DFT results

Task: estimate the r2SCAN with independent particles and HSE06's gap, where absorption reaches 1 per μm result for monoclinic BeB2O4 in Pc, monoclinic (gap: HSE06, wavelength: 589, thickness: 500) (remark: by direct transitions alone, 0.44 eV above the indirect gap).
Answer: E(α = 1 μm⁻¹) 10.82 eV

Q: What does r2SCAN with independent particles and HSE06's gap, where absorption reaches 1 per μm give for orthorhombic Cs4Sb2IBrCl10 in Cmmm, orthorhombic (gap: HSE06, wavelength: 1550, thickness: 500) (remark: by direct transitions alone, 0.31 eV above the indirect gap)?
A: The E(α = 1 μm⁻¹) is 0.77 eV.

Q: What does r2SCAN+rVV10 with independent particles and G0W0's gap, where absorption reaches 1 per μm give for gamma-InSe in R3m (gap: G0W0, wavelength: 589, thickness: 500)?
A: The E(α = 1 μm⁻¹) is 1.49 eV.

Q: What does r2SCAN with independent particles and G0W0's gap, where absorption reaches 1 per μm give for CsScGeSe4 in I-4 (gap: G0W0, wavelength: 589, thickness: 500) (remark: by direct transitions alone, 0.17 eV above the indirect gap)?
A: The E(α = 1 μm⁻¹) is 4.04 eV.

Q: What does r2SCAN with independent particles and G0W0's gap, where absorption reaches 1 per μm give for Ba2GeTe2Se2 in P21/m (gap: G0W0, wavelength: 480, thickness: 500) (remark: 0.46 eV above the gap)?
A: The E(α = 1 μm⁻¹) is 2.53 eV.

Q: What does r2SCAN+U with independent particles and HSE06's gap, where absorption reaches 1 per μm give for monoclinic SrBiCdFeO6 in P2_1, monoclinic (gap: HSE06, wavelength: 589, thickness: 500) (remark: 0.57 eV above the gap)?
A: The E(α = 1 μm⁻¹) is 2.48 eV.

Task: estimate the r2SCAN+U with independent particles and r2SCAN+U's gap, where absorption reaches 1 per μm result for monoclinic Sr2BiFeO6 in P2_1/c, monoclinic (gap: own, wavelength: 589, thickness: 500) (remark: by direct transitions alone, 0.62 eV above the indirect gap).
Answer: E(α = 1 μm⁻¹) 1.77 eV

Q: What does r2SCAN with independent particles and HSE06's gap, where absorption reaches 1 per μm give for triclinic Ba2Si(BF4)2F6 in P1, triclinic (gap: HSE06, wavelength: 258, thickness: 500) (remark: 0.64 eV above the gap)?
A: The E(α = 1 μm⁻¹) is 11.00 eV.

Task: estimate the r2SCAN with independent particles and G0W0's gap, where absorption reaches 1 per μm result for orthorhombic NaScGeS4 in Pnma, orthorhombic (gap: G0W0, wavelength: 589, thickness: 500) (remark: by direct transitions alone, 0.49 eV above the indirect gap).
Answer: E(α = 1 μm⁻¹) 3.60 eV